{"compound": "tetragonal Ca₄ZnBi", "space_group": "P4mm, No. 99", "method": "GGA-PBE", "lowest optical phonon at the zone centre (negative if imaginary) [cm⁻¹]": -89.85}
{"compound": "wurtzite GaAs", "space_group": "P6₃mc, No. 186", "system": "cell parameters taken from AlAs", "method": "GGA-PBEsol", "lowest optical phonon at the zone centre (negative if imaginary) [cm⁻¹]": 54.12}